crystal	symmetry	method	result
Li4CuAlSe4	I-42m	r2SCANh	theoretical Eg (direct) 3.08 eV; density 3.75 g cm⁻³
LiSi2BO6	P1	HSE06 hybrid DFT	theoretical Eg (direct) 7.66 eV